Calculated properties

We ran HSE06 hybrid DFT on Fe on Ga's site next to Ge on Ga's site in wurtzite GaN (P63mc) (charge 0, spin 2, about C1 symmetry, nucleus: Ge with 4 N at 1.83 to 1.89 Å, part of the defect, 3.22 Å from the atom with the most spin) and found that its ⁷³Ge quadrupolar coupling constant is 18.7 MHz, its η$_Q$ is 0.21, its Voronoi atomic spin population ρ is 0.004 electrons, its p contribution to the site's PAW-sphere spin magnetisation is 0.001 electrons and its d-orbital spin population in the atom's PAW sphere is 0.002 electrons.

We ran PBEsol on HSE06 geometries on Mg$_{Ge}$ in α-quartz germanium dioxide (charge +2, spin 2, about C1 symmetry, nucleus: Ge with 4 O at 1.72 to 1.82 Å, 3.42 Å from the atom with the most spin) (remark: a lower, rearranged state exists; the ground state is unsure; another electronic state than HSE06's) and found that its ⁷³Ge quadrupolar coupling constant is -31.3 MHz and its Voronoi atomic spin population ρ is -0.010 electrons.